Computed values

## TaWO₄ (Cmmm), (010) facet, 3.6 Å slab
PBE results
density of electronic states g(E) within roughly 0.2 eV on either side of the Fermi level: 0.474 states/eV per atom